## AgBi0.75In0.25Se2 (R-3m, No. 166), random substitutional alloy
r²SCAN results
heat of formation: -0.36 eV/atom

## HfZrO4 (P-4m2, No. 115)
r²SCAN results
heat of formation: -3.73 eV/atom

## Co2MnGe0.25Sn0.75 (Fm-3m, No. 225), random substitutional alloy
r²SCAN results
heat of formation: -0.16 eV/atom

## SrCuF4 (I4/mcm)
r²SCAN results
heat of formation: -3.06 eV/atom

## CoInCl6 (C2)
r²SCAN+U+rVV10 results
heat of formation: -1.03 eV/atom

## Ag2CdSnSe3S (Cm, No. 8)
r²SCAN+rVV10 results
heat of formation: -0.39 eV/atom

## SrCu3Ru4O12 (Im-3)
r²SCAN results
heat of formation: -1.28 eV/atom

## Sc0.5Bi0.5FeO3 (R3c, No. 161), random substitutional alloy
r²SCAN+U results
heat of formation: -2.12 eV/atom

## CaIrO3-type MgGeO3
r²SCAN results
heat of formation: -2.21 eV/atom
lab value: MgGeO3 (phase not stated): formation enthalpy = -1208.3 kJ/mol (298 K)

## Ge5Te4S (Imm2)
r²SCAN+rVV10 results
heat of formation: -0.04 eV/atom

## Cu2ZnGeS1.5Se2.5 (I-42m, No. 121), random substitutional alloy
r²SCAN results
heat of formation: -0.47 eV/atom

## CdI (P-3m1, No. 164)
r²SCAN+rVV10 results
heat of formation: -0.48 eV/atom

## NbCrAlC (P63/mmc), random alloy
r²SCAN results
heat of formation: -0.30 eV/atom

## PbHfI6 (C2/m, No. 12)
r²SCAN+rVV10 results
heat of formation: -0.87 eV/atom

## monoclinic LaTaO4 (P21/c, No. 14)
r²SCAN results
heat of formation: -3.52 eV/atom

## Ti3MnFe2 (P4/mmm, No. 123)
r²SCAN results
heat of formation: -0.19 eV/atom

## Nb3Te0.75Sb0.25 (Pm-3n, No. 223), random substitutional alloy
r²SCAN results
heat of formation: -0.27 eV/atom

## In2SiGeO7 (C2/m, No. 12), random substitutional alloy
r²SCAN results
heat of formation: -2.17 eV/atom

## Mg0.109Hg0.891S (F-43m, No. 216), random substitutional alloy
r²SCAN+rVV10 results
heat of formation: -0.35 eV/atom

## SrHfO3 (Pnma, No. 62)
r²SCAN results
heat of formation: -3.65 eV/atom
lab value: formation enthalpy = -426.26 kcal/mol (298 K)

## In8As7P (F-43m, No. 216)
r²SCAN+rVV10 results
heat of formation: -0.36 eV/atom

## Ba0.5Sr0.5WO4 (I41/a, No. 88), random substitutional alloy
r²SCAN results
heat of formation: -2.88 eV/atom

## Cu(AsF6)F (Imma, No. 74)
r²SCAN results
heat of formation: -2.13 eV/atom

## Sr4Ga(CN2)N3 (P21/c, No. 14)
r²SCAN results
heat of formation: -0.88 eV/atom

## Fe0.083Bi1.917S3 (Pnma, No. 62), random substitutional alloy
r²SCAN+rVV10 results
heat of formation: -0.44 eV/atom

## SnO0.256S1.744 (P-3m1, No. 164), random substitutional alloy
r²SCAN+rVV10 results
heat of formation: -0.65 eV/atom

## V0.25Ir0.75O2 (P42/mnm), random alloy
r²SCAN+U results
heat of formation: -1.40 eV/atom

## CrWN2 (Amm2, No. 38)
r²SCAN results
heat of formation: -0.63 eV/atom

## In0.5Dy1.5O3 (Ia-3), random alloy
r²SCAN results
heat of formation: -3.37 eV/atom

## FeP3O11 (C2/c, No. 15)
r²SCAN+U results
heat of formation: -1.87 eV/atom

## Rh0.5Ga1.5O3 (R-3c, No. 167), random substitutional alloy
r²SCAN results
heat of formation: -1.76 eV/atom

## Sc3RhC4 (Immm, No. 71)
r²SCAN results
heat of formation: -0.61 eV/atom